DFT results

[OFR2] Al2GaInSb2As2 (P222, #16), superlattice period 2 + 2 (remark: doubtful: it includes the strain energy of another functional's geometry): ΔHf = 0.0 eV/atom
[RPA@r²SCAN] V2CSn MAX phase (P63/mmc, #194): ΔHf = -0.4 eV/atom
[MS-PBEl] LuScSe2 (P-6m2), 2 + 2 superlattice (remark: doubtful: it includes the strain energy of another functional's geometry): ΔHf = -1.6 eV/atom
[GGA-PBEsol] Pt3Zn2 (R-3m, #166): ΔHf = -0.2 eV/atom
[r²SCAN+rVV10] HfZrNi2Cu2Al2 (P3m1), 1 + 1 superlattice: ΔHf = -0.5 eV/atom
[LDA] Al4PtNi (P4/mmm, #123), superlattice period 1 + 1: ΔHf = -0.7 eV/atom
[LDA] Zn2Rh2Ir2TiTa (P-4m2, #115), superlattice period 2 + 2 (remark: doubtful: it includes the strain energy of another functional's geometry): ΔHf = -0.7 eV/atom
[r²SCAN] Ta6RhSb (P-4m2), 2 + 2 superlattice: ΔHf = -0.2 eV/atom
[HSE] Ni2TeSe3S3 (P-31m, #162), superlattice period 2 + 2 (remark: doubtful: it includes the strain energy of another functional's geometry): ΔHf = 0.0 eV/atom
[HSE] Bi2In4NiCuPd2 (P3m1, #156), superlattice period 1 + 1 (remark: doubtful: it includes the strain energy of another functional's geometry): ΔHf = -0.2 eV/atom
[r²SCAN] SnAg2AsSe2S2 (P1, #1), superlattice period 1 + 1: ΔHf = -0.2 eV/atom
[LDA] MoAs2 (P63/mmc, #194): ΔHf = -0.2 eV/atom